Computed values

| compound | symmetry | system | method | remark | result |
|---|---|---|---|---|---|
| ZnRh4Sc3 | R-3m, no. 166 | (11-20)-oriented surface | r2SCAN meta-GGA | - | surface energy γ 1.84 J/m^2 |
| zinc-blende BiGa | F-43m, no. 216 | gap: HSE06 | r2SCAN+rVV10, with independent particles | - | absorber thickness for OD = 3 at λ = 193 nm 55 nm; film n at 193 nm 0.73; k_film(193 nm) 2.10 |
| HgAl4As4S | R3m | - | HSE06 hybrid DFT | - | computed Eg (direct) 2.02 eV; bandgap calculated with spin–orbit coupling (SOC) 1.93 eV |
| HgZnSn2As4 | I-4 | - | r2SCAN+rVV10 | without scattering by electrons | a-axis lattice thermal conductivity at 300 K (r2SCAN, phonon BTE) 4.01 W/(m·K); lattice contribution to the thermal conductivity along b at 300 K (Boltzmann transport, r2SCAN meta-GGA) 4.01 W/(m·K); κph ∥ c (300 K, BTE, r2SCAN) 3.65 W/(m·K); average lattice thermal conductivity κL at 300 K without isotope scattering (Boltzmann transport equation, r2SCAN) 3.94 W/(m·K); phonon thermal conductivity κph in the direction where it is highest, from the Boltzmann equation with r2SCAN at 300 K 4.01 W/(m·K) |
| SnDy5Se4 | I4/m, no. 87 | - | r2SCAN+rVV10 | - | E_form -1.85 eV atom⁻¹ |
| Zr4MgN5 | I4/m, no. 87 | - | phonons alone in PBEsol, at 300 K | - | electron MFP at 300 K 8.3 nm |
| WLu6O12 | R-3, no. 148 | - | r2SCAN meta-GGA | - | phonon thermal conductivity κph in the direction where it is highest, from the Boltzmann equation with r2SCAN at 300 K 5.02 W/(m·K) |
| Gd2AsO5 | P4/n, no. 85 | - | Boltzmann equation in the hybrid HSE06 | - | κC/(κP + κC) at 300 K (phonon BTE, HSE06) 10.24 %; phonon ⟨Γ/ω⟩ at 300 K (HSE06, BTE) 2.25 % |